With PET-OMat-S (machine-learned potential), we obtain for tetragonal Ba2TaPt4Si3 [P-4m2] (remark: without LO-TO splitting) a highest zone-center phonon of 263 cm⁻¹.
With DFT (r2SCAN), we obtain for Ti2N2S [Cmc21] (remark: without LO-TO splitting) a highest zone-center phonon of 787 cm⁻¹.
Calculations on Pt3AgCu4 [P2/m] with EAM (force field) (remark: without LO-TO splitting) yield a highest zone-center phonon of 252 cm⁻¹.
With PET-OMAD-S (machine-learned potential), we obtain for tetragonal TlPbBr3 [I4/mcm] (remark: without LO-TO splitting) a highest zone-center phonon of 160 cm⁻¹.
Calculations on tetragonal Ni3Cu5 [P4mm] with PET-OMat-S (machine-learned potential) (remark: without LO-TO splitting) yield a highest zone-center phonon of 272 cm⁻¹.
With PET-OMat-S (machine-learned potential), we obtain for tetragonal TiPt4Al3 [P4/mmm] (remark: without LO-TO splitting) a highest zone-center phonon of 330 cm⁻¹.
With hybrid DFT (HSE06), we obtain for tetragonal CoPtNi2Al4 [I4mm] (remark: without LO-TO splitting) a highest zone-center phonon of 374 cm⁻¹.
Calculations on tetragonal LaCuOSe [P4/nmm] with DFT (PBEsol) (remark: without LO-TO splitting) yield a highest zone-center phonon of 438 cm⁻¹.
With PET-OMat-S (machine-learned potential), we obtain for orthorhombic VIr2NbO8 [Cmm2] (remark: without LO-TO splitting) a highest zone-center phonon of 771 cm⁻¹.
Calculations on tetragonal Zr2N2O [I4/mmm] (biaxially strained by +1% in the (100) plane) with DFT (PBEsol) (remark: without LO-TO splitting) yield a highest zone-center phonon of 737 cm⁻¹.
With DFT (PBEsol), we obtain for tetragonal Ti2Nb3Cu5 [P4/mmm] (remark: without LO-TO splitting) a highest zone-center phonon of 247 cm⁻¹.
Calculations on monoclinic Hf2Nb2C3 [C2/m] with PET-MAD-S 1.6 (machine-learned potential) (remark: without LO-TO splitting) yield a highest zone-center phonon of 650 cm⁻¹.
Calculations on cubic FeMgIn3 [Pm-3m] with PET-OMat-S (machine-learned potential) (remark: not the ground state; without LO-TO splitting) yield a highest zone-center phonon of 289 cm⁻¹.
With SevenNet-l3i5 (machine-learned potential), we obtain for orthorhombic YTiNi [Pnma] (remark: doubtful: it relaxed to a cell whose proportions differ from the given one's by over 8%; without LO-TO splitting) a highest zone-center phonon of 229 cm⁻¹.
Calculations on triclinic C10H12O8 [P-1] (under 4.5 GPa pressure) with r²SCAN+D3(BJ) (remark: without LO-TO splitting) yield a highest zone-center phonon of 3256 cm⁻¹.
Calculations on TlPb2F5 [I4/mmm] with r²SCAN+rVV10 (remark: without LO-TO splitting) yield a highest zone-center phonon of 374 cm⁻¹.
With DFT (PBEsol), we obtain for higher manganese silicide Mn4Si7 (-0.8% uniaxial strain parallel to [001]) (remark: without LO-TO splitting) a highest zone-center phonon of 544 cm⁻¹.
Calculations on monoclinic AlSc2InN4 [P2/m] with MACE-MPA-0 (machine-learned potential) (remark: without LO-TO splitting) yield a highest zone-center phonon of 612 cm⁻¹.
With PET-OMAD-S (machine-learned potential), we obtain for rhombohedral HgZnSSe [R3m] (remark: without LO-TO splitting) a highest zone-center phonon of 310 cm⁻¹.
With hybrid DFT (HSE06), we obtain for tetragonal Mg2AgAlSe4 [I-42m] (remark: without LO-TO splitting) a highest zone-center phonon of 359 cm⁻¹.
With r²SCAN+D3(BJ), we obtain for C10H20MgO12 [P-1] (remark: without LO-TO splitting) a highest zone-center phonon of 3605 cm⁻¹.
Calculations on Al5SiTe4 [I4/m] with DFT (PBEsol) (remark: without LO-TO splitting) yield a highest zone-center phonon of 339 cm⁻¹.
Calculations on CrPd3As2 [Ibam] with PET-OMat-S (machine-learned potential) (remark: without LO-TO splitting) yield a highest zone-center phonon of 296 cm⁻¹.
Calculations on rhombohedral CaGeSe2O8 [R-3m] with MACE-MPA-0 (machine-learned potential) (remark: without LO-TO splitting) yield a highest zone-center phonon of 840 cm⁻¹.
With SevenNet-0+D3(BJ) (machine-learned potential), we obtain for trigonal Ga2TeSe [P3m1] (remark: without LO-TO splitting) a highest zone-center phonon of 273 cm⁻¹.
Calculations on trigonal Hg3ZnS2Se2 [P3m1] with Stillinger-Weber (force field) (remark: without LO-TO splitting) yield a highest zone-center phonon of 412 cm⁻¹.
With r²SCAN+D3(BJ), we obtain for monoclinic AsFI2 [Cm] (remark: without LO-TO splitting) a highest zone-center phonon of 567 cm⁻¹.
Calculations on rhombohedral ZnAs2Te [R3m] with PET-OMAD-S+D3(BJ) (machine-learned potential) (remark: without LO-TO splitting) yield a highest zone-center phonon of 268 cm⁻¹.
Calculations on hexagonal ZrP [P63/mmc] (constrained to the NpP lattice) with PET-OMat-S (machine-learned potential) (remark: doubtful: it relaxed to a cell whose proportions differ from the given one's by over 8%; without LO-TO splitting) yield a highest zone-center phonon of 288 cm⁻¹.
Calculations on tetragonal Nb4Ru3PtSi8 [I-42m] with PET-OMat-S (machine-learned potential) (remark: without LO-TO splitting) yield a highest zone-center phonon of 370 cm⁻¹.
With SevenNet-0 (machine-learned potential), we obtain for rhombohedral HfZr3GeO10 [R3m] (remark: without LO-TO splitting) a highest zone-center phonon of 612 cm⁻¹.
Calculations on hexagonal GeHBr3 [P63] with r²SCAN+D3(BJ) (remark: without LO-TO splitting) yield a highest zone-center phonon of 2203 cm⁻¹.